crystal  space group  case  method  work function [eV]
Au4Al(100) surface  I4/m  10.8 Å film  PBEsol  5.1
PtNi3(010) surface  C2/m  5.2 Å film  r2SCAN  4.5
Ag5Al2  I4/mmm  (110) surface, 4.3 Å film  r2SCAN  4.4
Ca3Ag2Zn  P4/mmm  (101) surface, 10.3 Å film  LDA  2.5